1. Mo(CO)₆ on aminated m-HfO₂(001) with 3.8 nm⁻² of bridging NH₂ and 3.8 nm⁻² of bridging OH, molecularly adsorbed at 0.95 per nm²: r2SCAN+rVV10 (remark: the surface is metastable, as it has a lower form) shortest bond from adsorbate O to surface Hf 3.02 Å